* PbSnI6 (space group R3): HSE calculated minimum direct band gap 1.315 eV